DFT results

According to r²SCAN with spin-orbit coupling, self-consistent, Mn3Ir5 [#65] has a magnetic anisotropy constant K (r²SCAN, self-consistent) of 4.02 MJ/m³ and a MAE per magnetic atom (r2SCAN, self-consistent) of 0.922 meV. According to HSE06+D3, RuNbO5 [#14] has a theoretical energy band gap of 1.34 eV. According to HSEsol, RhNbO4 [#113] has a theoretical minimum direct band gap of 2.87 eV, a theoretical band gap with SOC of 2.72 eV, a volumetric mass density of 6.65 g/cc and a decomposition energy (negative if stable) of -42 meV atom⁻¹. According to DFT (r2SCAN), the (001) surface of SrZrO3 [Pnma] has a γ_surf of 1.31 J m⁻². According to DFT (r2SCAN), BaCu2NbN3 [#36] (treated as non-magnetic) has a volume per atom of 15.8 Å^3/atom. At the r²SCAN+rVV10 level, W3SiN5 [#147] shows a volume per atom of 10.3 Å^3/atom. At the DFT (r2SCAN) level, InThMo2N5 [#6] shows a total magnetic moment per atom of 0.00 μ_B/atom. At the DFT (r2SCAN) level, LaRh2Al5 [Immm] shows a volumetric mass density of 5.45 g/cc, a decomposition energy (negative if stable) of 40 meV atom⁻¹, an E_coh of 4.93 eV per atom and a N(E_F) of 0.42 per eV per atom. According to derived from VASP (SCAN) and from the RPA on formation and cohesion (on r²SCAN's orbitals), Sc3AlN [Pm-3m] has a RPA–DFT formation energy discrepancy of 0.08 eV per atom. According to DFT (PBEsol), the (111) facet of Mo4CH2 [#55] has a work function of 4.32 eV. At the DFT (r2SCAN) level, V4Rh [C2/m] shows a total magnetic moment per atom of 0.00 μ_B/atom. According to DFT (r2SCAN), the (112) surface of GeSiS4 [I-4] has a γ_surf of 0.62 J m⁻². According to DFT (r2SCAN), silicon tetrachloride [#60] has a total magnetic moment per atom of 0.00 μ_B/atom. According to hybrid DFT (HSE06), Ni4VO4(BO3) [P2/m] has a volume per atom of 9.4 Å^3/atom. At the DFT (r2SCAN) level, BiCrGeO5 [#55] shows a total magnetic moment per atom of 0.00 μ_B/atom. At the r²SCANh level, Ti2RuO6 [#31] shows a theoretical energy band gap of 1.24 eV.